Computed values

crystal & symmetry & functional & elastic constant C44 [GPa] & polycrystalline Poisson's ratio ν (Hill average) \\
\hline
rhombohedral HgZrS2 & No. 166 & PET-MAD-S 1.6 (machine-learned potential) & 2.11 & 0.217 \\